The reaction GaCl3* + en(g) → GaCl3(en)* (en = ethylenediamine) at a top Ga atom (originally bonded to 3 O) on pristine β-Ga2O3(010) (in-plane supercell area: 1.37 nm2) was studied in RPBE//r2SCAN+rVV10 (remark: not checked against measurements; a state may be metastable; the surface is metastable, as it has a lower form), where its reaction energy of the ligand uptake step equals -0.73 eV.
Within RPBE//r2SCAN+rVV10, the reaction Cu(NH3)* + NH3(g) → Cu(NH3)2* at a top Cu atom (originally bonded to 3 Cl) on (110) facet of CuCl (in-plane supercell area: 1.60 nm2) (remark: not checked against measurements; a state is an ion pair, not a neutral adsorbed molecule; the whole slab distorted, so it may not be the real surface) is found to have a reaction energy of the ligand uptake step of -0.57 eV.